Q: What does DFT-HSE06 give for Si_Al near the a-Al₂O₃/a-SiO₂ interface (4.9 Å into the amorphous Al2O3 from interface 2, at a site bonded to 5 O) (remark: one site in one model; the glass itself may hold the carrier; includes a wider rearrangement of the stack; not converged with the cell's size; this method missed its lab check)?
A: The thermodynamic transition level ε(+1/-1) relative to the valence band maximum of amorphous Al₂O₃ is 4.78 eV, the E_CBM(a-Al₂O₃) − ε(+1/-1) is 0.66 eV, the thermodynamic transition level ε(+1/-1) relative to the valence band maximum of amorphous SiO₂ is 5.27 eV and the E_CBM(a-SiO₂) − ε(+1/-1) is 2.20 eV.